According to rev-vdW-DF2, triclinic PdSe6I2 in P-1, triclinic has a crystal density of 5.48 g/cm3 and a decomposition energy ΔE_d (compound minus competing phases) of 31 meV atom⁻¹. At the PBE level, hexagonal antiperovskite Ba3SbN shows a crystal density of 5.40 g/cm3, a decomposition energy ΔE_d (compound minus competing phases) of -108 meV atom⁻¹ and an energy of cohesion of 3.59 eV per atom. At the r2SCAN level, CuAl2-type NiTa2 shows a crystal density of 15.06 g/cm3, a decomposition energy ΔE_d (compound minus competing phases) of -60 meV atom⁻¹, an energy of cohesion of 7.11 eV per atom and a DOS at the Fermi level of 0.85 per eV per atom. According to r²SCAN+rVV10, BaBiF6 in P1 has a crystal density of 6.21 g/cm3, a decomposition energy ΔE_d (compound minus competing phases) of 57 meV atom⁻¹ and an energy of cohesion of 4.31 eV per atom. At the r2SCAN level, orthorhombic PbPdRh in Pnma, orthorhombic shows a crystal density of 13.35 g/cm3, an energy of cohesion of 4.25 eV per atom and a DOS at the Fermi level of 0.62 per eV per atom. At the r2SCAN level, rhombohedral CoSnO3 (cobalt metastannate) in R3c, rhombohedral shows a crystal density of 6.69 g/cm3, a decomposition energy ΔE_d (compound minus competing phases) of 66 meV atom⁻¹ and an energy of cohesion of 4.83 eV per atom. According to r2SCAN, tetragonal Ni2ThGe2 in I4/mmm, tetragonal has a crystal density of 9.81 g/cm3, an energy of cohesion of 5.32 eV per atom and a DOS at the Fermi level of 0.498 per eV per atom. At the r²SCAN+rVV10 level, tetragonal Zn4MgTe5 in I-4, tetragonal shows a crystal density of 5.27 g/cm3, a decomposition energy ΔE_d (compound minus competing phases) of 10 meV atom⁻¹ and an energy of cohesion of 2.73 eV per atom. At the r2SCAN level, tetragonal PtY2BaO5 in P4/mbm, tetragonal shows a crystal density of 7.78 g/cm3, a decomposition energy ΔE_d (compound minus competing phases) of 8 meV atom⁻¹ and an energy of cohesion of 6.31 eV per atom. At the r2SCAN level, orthorhombic Li2Si2O5 (lithium disilicate) in Ccc2, orthorhombic shows a crystal density of 2.45 g/cm3, a decomposition energy ΔE_d (compound minus competing phases) of -2 meV atom⁻¹ and an energy of cohesion of 5.80 eV per atom. Experimentally, it has a density of 2.454 g/cm³ (orthorhombic). According to PBE, hexagonal SnYNa in P63/mmc, hexagonal has a crystal density of 4.71 g/cm3, a decomposition energy ΔE_d (compound minus competing phases) of 22 meV atom⁻¹, an energy of cohesion of 3.32 eV per atom and a DOS at the Fermi level of 0.11 per eV per atom. According to r2SCAN, cubic cesium silver antimony chloride has a crystal density of 3.83 g/cm3, a decomposition energy ΔE_d (compound minus competing phases) of -11 meV atom⁻¹ and an energy of cohesion of 2.98 eV per atom. At the r²SCAN+U level, rhombohedral TaFeMg2O6 in R3, rhombohedral shows a crystal density of 5.98 g/cm3. According to r2SCAN, tetragonal MoFeSr3O7 in I4mm, tetragonal has a crystal density of 5.45 g/cm3, a decomposition energy ΔE_d (compound minus competing phases) of 25 meV atom⁻¹, an energy of cohesion of 5.60 eV per atom and a DOS at the Fermi level of 0.26 per eV per atom. According to r²SCAN+rVV10, AcPdSb in F-43m has a crystal density of 8.86 g/cm3, a decomposition energy ΔE_d (compound minus competing phases) of 109 meV atom⁻¹ and an energy of cohesion of 4.84 eV per atom. At the r2SCAN level, triclinic BeLiSbO3 in P-1, triclinic shows a crystal density of 3.76 g/cm3 and an energy of cohesion of 4.88 eV per atom. According to r2SCAN, trigonal AlCaAsS in P3m1, trigonal has a crystal density of 3.09 g/cm3, a decomposition energy ΔE_d (compound minus competing phases) of 124 meV atom⁻¹ and an energy of cohesion of 4.29 eV per atom. At the r2SCAN level, tetragonal CuCaAsF in P4/nmm, tetragonal shows a crystal density of 5.02 g/cm3, a decomposition energy ΔE_d (compound minus competing phases) of 30 meV atom⁻¹, an energy of cohesion of 4.35 eV per atom and a DOS at the Fermi level of 0.32 per eV per atom. At the PBE level, CdCrO4 in Cmcm shows a crystal density of 4.19 g/cm3, a decomposition energy ΔE_d (compound minus competing phases) of -162 meV atom⁻¹ and an energy of cohesion of 4.50 eV per atom. When it is measured, the density is 4.5 g/cm³ (orthorhombic, 298 K). According to PBE, lautite (CuAsS) has a crystal density of 4.74 g/cm3, a decomposition energy ΔE_d (compound minus competing phases) of -22 meV atom⁻¹, an energy of cohesion of 3.37 eV per atom and a DOS at the Fermi level of 0.04 per eV per atom. As measured, CuAsS (lautite, Pna21) has a density of 4.9 g/cm³ (measured). At the r2SCAN level, cubic CaSO4 (calcium sulphate) in P-43m, cubic shows a crystal density of 2.86 g/cm3, a decomposition energy ΔE_d (compound minus competing phases) of 153 meV atom⁻¹ and an energy of cohesion of 4.97 eV per atom. In the lab, CaSO4 (Cmcm) shows a cohesive energy of 2887.8 kJ/mol (298 K, enthalpy of atomisation at 298.15 K). In the lab, CaSO4 (anhydrite, Cmcm) shows a density of 2.9 g/cm³ (specific gravity). According to r²SCAN+U, BaLa3Fe4O12 in R32 has a crystal density of 6.60 g/cm3, a decomposition energy ΔE_d (compound minus competing phases) of 15 meV atom⁻¹ and a DOS at the Fermi level of 0.10 per eV per atom. At the r2SCAN level, orthorhombic Bi2HgPtNa2 in Pmc21, orthorhombic (no spin) shows a crystal density of 9.11 g/cm3, an energy of cohesion of 2.46 eV per atom and a DOS at the Fermi level of 0.38 per eV per atom. According to PBE, tetragonal KCs2As in P4/mmm, tetragonal has a crystal density of 1.84 g/cm3, a decomposition energy ΔE_d (compound minus competing phases) of 112 meV atom⁻¹, an energy of cohesion of 1.50 eV per atom and a DOS at the Fermi level of 0.67 per eV per atom.